Calculated properties

When SbF3 (P63) is calculated with r2SCAN+D3, the volumetric mass density is 4.35 g/cm^3 and the energy above the convex hull of competing phases is 38 meV/atom. As measured, SbF3 (orthorhombic, Ama2) has a density of 4.38 g/cm³ (298 K).